Computed values

1. Rb2PtAs2 (space group Cmcm), (100) surface, 13.2 Å film: GGA-PBEsol VBM depth below vacuum 2.1 eV
2. LiFeAl2O6 (space group C2/m), (010) surface, 12.6 Å film: HISS (remark: not the ground state) VBM depth below vacuum 7.9 eV